DFT results

trigonal BaCd2AsP in P3m1 by r²SCAN+rVV10 -> average QTAIM atomic volume of Ba 26.9 Å³, average QTAIM atomic volume of Cd 21.8 Å³, average QTAIM atomic volume of As 31.2 Å³, average QTAIM atomic volume of P 29.6 Å³
monoclinic SrLaGa2 in P2_1/m by r2SCAN -> interband ε2 at 3 eV 7.5, interband ε2 at 5 eV 7.2
tetragonal ordered Cu3Ga0.75Al0.25 in P4/mmm by r2SCAN -> average interband ε₂ between 800 and 2500 nm 9.7
monoclinic CrP4O11 in P2_1/c by r²SCAN+U -> mean atomic volume 13.8 Å³/atom